Computed values

TaMoSe4 (space group Cm, monoclinic) by PBE+D3(BJ) → density of states within about 0.2 eV of the Fermi level 0.529 states/eV per atom
CaCl2 (space group R-3m, rhombohedral), Br at the Cl position (Br_Cl), sublattice concentration 1/32 by HSE03 → calculated widest gap near the Fermi level 6.357 eV, calculated gap between filled and empty levels 6.357 eV; vs experiment: undoped CaCl2 (Pnnm): band gap = 10.5 eV (single crystal, XPS and quantum yield)
α-cristobalite SiO2 (space group P41212), (001) surface, 8.6 Å film by DFT-LDA → mean distance to the nearest neighbour 1.592 Å, distance between the film's outermost nuclei 7.377 Å, shortest distance between two atoms 1.522 Å
ScSbSeTe2, 2D sheet by RPBE (remark: doubtful) → electron affinity 3.26 eV
(11-20) hexagonal WO3 surface (space group P6/mmm, hexagonal), 5.0 Å thick film by DFT (PBE) → work function 5.84 eV; vs experiment: WO3 (P21/c): work function = 6.8 eV (photoemission spectroscopy)
NaLi3C2O6 (space group C2/m) by DFT (PBEsol) → mean electron mass 0.79 m_e
(111) PdAl2 surface (space group Fm-3m, cubic), 6.9 Å thick film by AM05 → density of states within about 0.2 eV of the Fermi level 0.447 states/eV per atom
RbO (space group Immm), (100) surface, 12.5 Å film by LAK (remark: doubtful: it includes the strain energy of another functional's geometry) → surface energy 0.50 J/m2